DFT results

[r²SCAN+D3(BJ)] CS₂ (carbon bisulfide) (Pnma), 1 GPa: lowest optical phonon frequency at Γ (imaginary shown as negative) = 29.12 1/cm
[AM05+SOC] Sc₃IrZn₂ (P4/mmm): N(E) within ~0.2 eV of EF = 0.724 states/eV per atom
[PBEsol] Sr₂CaNSb (Imma): average volume per atom = 25.6 Å³ per atom
[rSCAN] LuTaSe₄ (P2/c) (remark: doubtful: it includes the strain energy of another functional's geometry): formation energy per atom = -1.23 eV atom⁻¹
[HSE06] NpSi2 (C2/c), +4.5% biaxial strain in the (001) plane, other dimensions held: calculated bandgap = 0.00 eV
[r²SCAN+rVV10] Ti₄NiAg (P4/mmm): formation energy per atom = -0.18 eV atom⁻¹
[r²SCAN+D3(BJ)] Ti₄SnS₁₀ (C2/m): average distance from the Ti site to its 6 nearest neighbors = 2.429 Å
[r²SCAN] Ag2MnSnS4 (I-4): calculated bandgap = 1.09 eV; vs measured: Ag2MnSnS4 (monoclinic): band gap 2.0 eV